DFT results

compound; symmetry; system; method; result
potassium lithium iron hydride K₂LiFeH₆; No. 123; -; AM05; "density of states within about 0.2 eV of the Fermi energy 0.538 states/eV per atom; spin polarization near the Fermi level -81.03 %; largest on-site spin moment 2.050 μ_B"
B2 ruthenium aluminide; -; at a pressure of 3 GPa; SCAN; "density of states within about 0.2 eV of the Fermi energy 0.745 states/eV per atom; average band velocity magnitude at E_F 5.906 10⁵ m/s"
zirconium tungsten sulfide ZrWS₂; No. 25; under uniaxial strain of -3% in the [010] direction, other dimensions fixed; RPBE; "density of states within about 0.2 eV of the Fermi energy 0.497 states/eV per atom; average band velocity magnitude at E_F 4.843 10⁵ m/s"
Li-Ag-Bi compound Li₂AgBi; No. 216; under uniaxial strain of +1.5% in the [001] direction, other dimensions fixed; r2SCAN+D4; density of states within about 0.2 eV of the Fermi energy 0.022 states/eV per atom
Ag-In-Bi compound Ag₄InBi; No. 187; at a pressure of 8 GPa; AM05; density of states within about 0.2 eV of the Fermi energy 0.300 states/eV per atom
CsCl-type MgTl; -; (001)-plane biaxial strain: +1.5%, cell clamped out of plane; GGA-PBEsol; "density of states within about 0.2 eV of the Fermi energy 0.393 states/eV per atom; average band velocity magnitude at E_F 12.60 10⁵ m/s; average in-plane stress (tensile positive) 1.250 GPa"
silver cadmium iron telluride AgCd₂FeTe₄; No. 8; ε_biax = +1% in the (001) plane; GGA-PBE; "density of states within about 0.2 eV of the Fermi energy 0.565 states/eV per atom; spin polarization near the Fermi level -32.51 %; largest on-site spin moment 3.245 μ_B; strain energy 0.772 meV/atom; average in-plane stress (tensile positive) 0.429 GPa"
Ru-Cu compound Ru₅Cu₃; No. 229; at a pressure of 2 GPa; GGA-PBEsol; "density of states within about 0.2 eV of the Fermi energy 1.484 states/eV per atom; spin polarization near the Fermi level 48.27 %; largest on-site spin moment 1.150 μ_B"